Simulation summary

compound	symmetry	case	experiment	functional	remark	result
pyrite-type ruthenium disulfide	-	-	band gap = 1.3 eV (indirect)	GGA-PBEsol	-	calculated largest Eg near the Fermi energy 0.476 eV; calculated electronic gap between occupied and empty levels 0.476 eV
Sc₂AlN₃	P3̄m1, No. 164	neutral vacancy on the aluminum sublattice (VAl), 24-atom supercell	-	DFT-LDA	-	calculated largest Eg near the Fermi energy 0.630 eV; calculated electronic gap between occupied and empty levels 0.000 eV
GeS (germanium monosulfide)	-	bromine substitutional on sulfur (BrS) in a sheet, 1 out of 16	-	GGA-PBE	doubtful: the moment doesn't fit the electron count, so bands are partly filled on this k-mesh	calculated largest Eg near the Fermi energy 0.934 eV; calculated electronic gap between occupied and empty levels 0.000 eV
AlBN2	Cm	neutral Al vacancy (5-fold site), under -0.5% of biaxial strain in the (001) plane (on the ordered crystal's own axes), 32-atom cell	-	HSE06@PBE	-	calculated largest Eg near the Fermi energy 2.147 eV; calculated electronic gap between occupied and empty levels 1.587 eV; total magnetic moment per cell 1 μB; maximum local spin moment 0.273 μB